AgCu8 (space group #148) / PET-OMat-S (machine-learned potential) / shear modulus (Hill average) 39.04 GPa / Young's modulus (Hill average) 106.7 GPa / energy relative to the I4/mmm structure 9.28 meV/atom / Poisson's ratio (Hill average) 0.366 / longitudinal speed of sound in a polycrystal 4.507 km/s / transverse speed of sound in a polycrystal 2.072 km/s
NbAlMo6 (space group P4/mmm) / PET-OMat-S (machine-learned potential) / shear modulus (Hill average) 74.01 GPa / Young's modulus (Hill average) 198.7 GPa / elastic constant C11 313.1 GPa / elastic constant C12 156.9 GPa / elastic constant C13 161.1 GPa / elastic constant C33 305.3 GPa
ZrTaC2 (space group #164) / PET-OMat-S (machine-learned potential) / shear modulus (Hill average) 179.6 GPa / Young's modulus (Hill average) 437.7 GPa / elastic constant C11 490.0 GPa / elastic constant C12 134.8 GPa / elastic constant C13 153.5 GPa / elastic constant C33 467.0 GPa
MnFe6Al5 (space group #65) / MACE-MPA-0 (machine-learned potential) / shear modulus (Hill average) 84.19 GPa / Young's modulus (Hill average) 209.5 GPa / Poisson's ratio (Hill average) 0.244 / longitudinal speed of sound in a polycrystal 6.345 km/s / transverse speed of sound in a polycrystal 3.692 km/s / elastic Debye temperature 536.2 K
PdPtFe6 (space group #187) / EAM (force field) / shear modulus (Hill average) 38.28 GPa / Young's modulus (Hill average) 105.5 GPa / elastic constant C11 201.6 GPa / elastic constant C12 144.5 GPa / elastic constant C13 93.97 GPa / elastic constant C33 234.3 GPa
B4SbAs3 (space group #215) / GFN1-xTB (tight binding) / shear modulus (Hill average) 113.4 GPa / Young's modulus (Hill average) 270.4 GPa / elastic constant C11 263.4 GPa / elastic constant C12 88.08 GPa / elastic constant C44 134.7 GPa
LaLiCdAs2 (space group #156) / PET-OMAD-S (machine-learned potential) / shear modulus (Hill average) 32.19 GPa / Young's modulus (Hill average) 81.94 GPa / elastic constant C11 104.2 GPa / elastic constant C12 39.27 GPa / elastic constant C13 39.31 GPa / elastic constant C33 97.44 GPa
MnPtO4 (space group C2/m) / BEEF-vdW / shear modulus (Hill average) 34.49 GPa / Young's modulus (Hill average) 85.85 GPa / largest spin moment on one atom 2.922 μB / Poisson's ratio (Hill average) 0.244
ordered CdS0.25Se0.5Te0.25 (space group #123) / MACE-MPA-0 (machine-learned potential) / shear modulus (Hill average) 22.52 GPa / Young's modulus (Hill average) 58.35 GPa / elastic constant C11 78.49 GPa / elastic constant C12 35.17 GPa / elastic constant C13 31.32 GPa / elastic constant C33 75.19 GPa
Fe2Au6Li (space group #12) / MACE-MPA-0 (machine-learned potential) / shear modulus (Hill average) 27.13 GPa / Young's modulus (Hill average) 75.64 GPa / Poisson's ratio (Hill average) 0.394 / longitudinal speed of sound in a polycrystal 3.251 km/s / transverse speed of sound in a polycrystal 1.359 km/s / elastic Debye temperature 180.4 K
ZrS2 (space group R-3m) / rev-vdW-DF2 / shear modulus (Hill average) 20.35 GPa / Young's modulus (Hill average) 51.54 GPa / elastic constant C11 132.6 GPa / elastic constant C12 27.39 GPa / elastic constant C13 9.59 GPa
LaPbO2Br (space group #107) / SevenNet-l3i5+D3(BJ) (machine-learned potential) / shear modulus (Hill average) 18.80 GPa / Young's modulus (Hill average) 47.43 GPa / elastic constant C11 85.58 GPa / elastic constant C12 39.07 GPa / elastic constant C13 17.71 GPa / elastic constant C33 29.98 GPa